defect chalcopyrite CdAl2Te4 (I-4) (carriers: electrons) was studied in HSE06 with spin-orbit coupling where it matters, over all directions, where its conduction-band effective mass equals 0.23 m_e.
Within HSE06, ordered Mg₀.₂Zn₀.₈O (P3m1) is found to have a highest principal lattice thermal conductivity at 300 K from the Peierls–Boltzmann equation with the HSE06 hybrid functional of 40.85 W/(m K).
realgar (tetraarsenic tetrasulfide) was studied in a thermal average over PBEsol's bands (fitted to HSE06's), where its hole conductivity effective mass (HSE06 bands) equals 1.324 m_e.
Ga₂SrTe₄ (100) (I4̄) was studied in r²SCAN, where its surface energy equals 0.36 J/m2.
GeNNa (P6₃mc) was studied in r2SCAN+rVV10, where its net magnetic moment μ equals 0.00 μB per atom.
antiperovskite BiCa₃N (210) was studied in r²SCAN, where its surface energy equals 1.05 J/m2.
Within r2SCAN+U+rVV10, Cl₆Mn₂Tl (P3̄1m) is found to have a bulk modulus K of 36 GPa.
Within Boltzmann equation in r2SCAN, As₂MgO₈Zn₂ (P2₁/c) is found to have an off-diagonal share of the lattice thermal conductivity at 300 K from r2SCAN Boltzmann transport of 18.22 %, a max-to-min anisotropy ratio of the phonon thermal conductivity at 300 K from r²SCAN BTE calculations of 1.53, a lattice thermal conductivity along the least conductive direction at 300 K (BTE, r2SCAN) of 1.78 W/(m K), an average frequency-normalised phonon linewidth at 300 K (Boltzmann transport, r2SCAN) of 3.32 %, an average lattice thermal conductivity at 300 K from the Boltzmann transport equation with r2SCAN of 2.17 W/(m K) and a r²SCAN κl,avg at T = 300 K and grain size d = 20 nm of 1.37 W/(m K).
AlSiTe3 (P-31m) was studied in vdW-DF-cx, where its formation enthalpy equals -0.25 eV atom⁻¹.
Gd₃InO₆ (R3̄) was studied in r2SCAN+rVV10, where its cell volume per atom equals 14.9 A^3/atom.
CuEr₅S₄ (I4/m) was studied in r2SCAN+rVV10, where its formation enthalpy equals -1.90 eV atom⁻¹.
Ni2Co(PO4)2 (P21) was studied in r2SCAN+U, where its calculated VBM–CBM gap equals 3.65 eV.